{"formula": "K–Os pair (neutral atoms, isolated)", "case": "lowest of the calculated electronic states", "xc": "scalar-relativistic r²SCAN", "energy gap between the two lowest electronic configurations found at 2.2 Å [eV]": 0.26, "energy gap between the two lowest electronic configurations found at 2.4 Å [eV]": 0.23}
{"formula": "Cl–Kr pair (neutral atoms, isolated)", "case": "lowest of the calculated electronic states", "xc": "scalar-relativistic r²SCAN", "energy gap between the two lowest electronic configurations found at 0.6 Å [eV]": 0.73, "energy gap between the two lowest electronic configurations found at 0.7 Å [eV]": 0.43, "energy gap between the two lowest electronic configurations found at 0.8 Å [eV]": 0.53, "energy gap between the two lowest electronic configurations found at 1 Å [eV]": 0.54, "energy gap between the two lowest electronic configurations found at 1.1 Å [eV]": 0.46, "energy gap between the two lowest electronic configurations found at 1.2 Å [eV]": 0.86}